Computed values

Ru at the coherent interface of Rh(111) with Ru(0001), 1 solute per 0.75 nm², 1:1 surface unit cell match, twist angle 0°, Ru strain -0.6% and -0.6% by DFT (r2SCAN) (remark: not checked against measurements; an idealized interface, with no sites tried inside the Ru; the host has moments that may be an artifact; the conductor would break within itself first) => E_seg^FS, solute from a bulk substitutional site in Rh to the Rh fracture surface (negative = binding) -0.09 eV
Zn at the Σ7 (321)[-111] symmetric tilt grain boundary in fcc Rh, one solute atom per 0.81 nm² by DFT (r2SCAN) (remark: not checked against measurements; the host has moments that may be an artifact) => surface segregation energy from a substitutional site in bulk Rh, solute at its most stable site on either fracture surface (negative if bound) -0.91 eV
interfacial Ta in the Rh(111)/Si3N4(0001) coincidence interface (beta polymorph of Si3N4), A = 1.56 nm² per solute, coincidence lattice of 25:3 surface meshes, azimuthal rotation 30°, Si3N4 strained by 2% and 2% by DFT (r2SCAN) (remark: not checked against measurements; an idealized interface, with no sites tried inside the Si3N4; the host has moments that may be an artifact; the fracture surfaces are metastable; includes a transfer of charge that parted faces wouldn't have) => free-surface segregation energy, solute on the Si3N4 fracture surface, referenced to a substitutional site in bulk rhodium (negative if bound) 2.34 eV